Computed values

Formula; Space group; System; Functional; Remark; Result
Al₂CuNiRu; I4mm, #107; (110) face, 8.4 Å film; r²SCAN; -; mean density of states in a window of roughly ±0.2 eV centred on E_F 0.512 states/eV per atom
C₅Hf₃NSc₂Y; P1, #1; -; PET-OMAD-S (machine-learned potential); -; "G_H 123.0 GPa; VRH Young's modulus 303.0 GPa; highest phonon frequency at q = 0 for the cell used in the calculation 625.1 1/cm; mixing enthalpy with respect to C2/m YSc₂Hf₃N₆ and C2/m YSc₂Hf₃C₆ -32.95 meV/atom; Hill-averaged Poisson ratio 0.232; longitudinal sound speed in the polycrystalline material 6.399 km s⁻¹"
HfTiMoNi; F-43m; neutral Mo vacancy, 32-atom cell, from the pure elements; HSE06; doubtful: it includes the strain energy of another functional's geometry; formation energy 0.73 eV
Pt4Cu3Al; C2/m; Au substituting for Pt, 1 in 16; HSE06; -; mean density of states in a window of roughly ±0.4 eV centred on E_F 0.268 states/eV per atom
Ge₅SSe₃Te; R3m, #160; -; r²SCAN; -; formation energy -0.13 eV atom⁻¹
GaIn₇S₄Se₄; P1, #1; neutral In vacancy (site 2 of 7), 32-atom cell; rVV10; -; "avg. 1NN radial relaxation around the defect (+ outward, − inward) -0.416 Å; largest displacement of a host atom 1.487 Å"
Al₅Ti; C2/m, #12; -; HSE06; doubtful: it includes the strain energy of another functional's geometry; formation energy -0.15 eV atom⁻¹
HfNbAu; P4/nmm; (100) surface, 8.5 Å film; r²SCAN; -; work function φ 3.76 eV